According to transition-state theory on optB88-vdW//r2SCAN+rVV10, tetrakis(dimethylamido)zirconium adsorbed on a full inhibitor layer of (dimethylamino)trimethylsilane (bound by SiMe3(NMe2) + H* → SiC3H9* + C2H7N; 2.8 per nm²), less one molecule per cell, on amorphous SiO₂ with 4.1 OH per 100 Å² of surface (1.45 nm² supercell) (remark: not checked against measurements; one patch of a glass that a learned potential made; the slab has a lower form; with estimated vibrations) has an activation energy for molecular desorption from the Arrhenius equation at 250 °C of 0.93 eV, a log10(k_des/s⁻¹) for molecular desorption at 150 °C of 7.9, a log10(k_des/s⁻¹) for molecular desorption at 250 °C of 10.0 and a log10(k_des/s⁻¹) for molecular desorption at 350 °C of 11.4.
At the transition-state theory on rev-vdW-DF2//r2SCAN+rVV10 level, Mo(CO)6 adsorbed on a full inhibitor layer of butyltrihydroxysilane (bound by Si(nBu)(OH)3 + NH2* → SiC4H11O3* + NH3; 3.4 per nm²), less one molecule per cell, on a-Si₃N₄ with 4.3 NH₂/nm² and 4.3 NH/nm² (1.16 nm² supercell) (remark: not checked against measurements; one patch of a glass that a learned potential made; the reference layer relaxed to a lower form; the slab has a lower form; with estimated vibrations) shows an activation energy for molecular desorption from the Arrhenius equation at 250 °C of 0.63 eV, a log10(k_des/s⁻¹) for molecular desorption at 150 °C of 8.9, a log10(k_des/s⁻¹) for molecular desorption at 250 °C of 10.4 and a log10(k_des/s⁻¹) for molecular desorption at 350 °C of 11.3.
At the transition-state theory on optB88-vdW//r2SCAN+rVV10 level, MoCl5 adsorbed on a full inhibitor layer of trimethoxy(propyl)silane (bound by Si(nPr)(OMe)3 → SiC5H13O2* + CH2O* + ½ H2; 2.0 per nm²) on bare (110) face of tungsten (1.48 nm² supercell) (remark: not checked against measurements; the reference layer relaxed to a lower form; with estimated vibrations) shows an activation energy for molecular desorption from the Arrhenius equation at 400 °C of 2.41 eV, a log10(k_des/s⁻¹) for molecular desorption at 250 °C of -4.6, a log10(k_des/s⁻¹) for molecular desorption at 400 °C of 0.6 and a log10(k_des/s⁻¹) for molecular desorption at 550 °C of 3.9.
According to transition-state theory on optB88-vdW//r2SCAN+rVV10, Mo(CO)6 adsorbed on a full inhibitor layer of butanoic acid (bound by nPrCOOH + OH* → C4H7O2* + H2O; 4.5 per nm²), less one molecule per cell, on amorphous Al₂O₃ with 7.2 OH per 100 Å² of surface (1.11 nm² supercell) (remark: not checked against measurements; one patch of a glass that a learned potential made; the reference layer relaxed to a lower form; the slab has a lower form; with estimated vibrations) has an activation energy for molecular desorption from the Arrhenius equation at 250 °C of 0.98 eV, a log10(k_des/s⁻¹) for molecular desorption at 150 °C of 4.7, a log10(k_des/s⁻¹) for molecular desorption at 250 °C of 6.9 and a log10(k_des/s⁻¹) for molecular desorption at 350 °C of 8.4.
At the transition-state theory on optB88-vdW//r2SCAN+rVV10 level, MoO2Cl2 adsorbed on a full inhibitor layer of methanethiol (bound by MeSH → CH3S* + ½ H2; 7.8 per nm²), less one molecule per cell, on bare (110) face of molybdenum (1.54 nm² supercell) (remark: not checked against measurements; the inhibitors move aside, over an unknown barrier; with estimated vibrations) shows an activation energy for molecular desorption from the Arrhenius equation at 400 °C of 2.08 eV, a log10(k_des/s⁻¹) for molecular desorption at 250 °C of -2.0, a log10(k_des/s⁻¹) for molecular desorption at 400 °C of 2.6 and a log10(k_des/s⁻¹) for molecular desorption at 550 °C of 5.4.
At the transition-state theory on HSE06-D3(BJ)//r2SCAN+rVV10 level, bis(ethylcyclopentadienyl)ruthenium adsorbed on a full inhibitor layer of ethanol (bound by EtOH + OH* → C2H5O* + H2O; 5.9 per nm²) on amorphous HfO₂ with 6.7 OH per 100 Å² of surface (1.19 nm² supercell) (remark: not checked against measurements; one patch of a glass that a learned potential made; with estimated vibrations) shows an activation energy for molecular desorption from the Arrhenius equation at 250 °C of 0.75 eV, a log10(k_des/s⁻¹) for molecular desorption at 150 °C of 9.3, a log10(k_des/s⁻¹) for molecular desorption at 250 °C of 11.0 and a log10(k_des/s⁻¹) for molecular desorption at 350 °C of 12.2.
According to transition-state theory on r2SCAN+rVV10, (1-ethyl-1,4-cyclohexadiene)(ethylbenzene)ruthenium adsorbed on a full inhibitor layer of ethanol (bound by EtOH → C2H5O* + ½ H2; 5.7 per nm²) on bare (0001) face of ruthenium (1.57 nm² supercell) (remark: not checked against measurements; with estimated vibrations) has an activation energy for molecular desorption from the Arrhenius equation at 250 °C of 0.65 eV, a log10 of the frequency factor for molecular desorption in s⁻¹ at 250 °C of 19.1, a log10(k_des/s⁻¹) for molecular desorption at 150 °C of 11.4 and a log10(k_des/s⁻¹) for molecular desorption at 250 °C of 12.9.
According to transition-state theory on r2SCAN+rVV10, HfI4 adsorbed on AlN(0001) slab in which three of every four top aluminum atoms carry NH₂ and the fourth carries NH₃ (1.00 nm² supercell) (remark: not checked against measurements; the polar slab has an unscreened field) has an activation energy for molecular desorption from the Arrhenius equation at 250 °C of 1.57 eV, a log10 of the frequency factor for molecular desorption in s⁻¹ at 250 °C of 19.4, a log10(k_des/s⁻¹) for molecular desorption at 150 °C of 0.8, a log10(k_des/s⁻¹) for molecular desorption at 250 °C of 4.3, a log10(k_des/s⁻¹) for molecular desorption at 350 °C of 6.7 and a log10(k_des/s⁻¹) for molecular desorption at 450 °C of 8.5.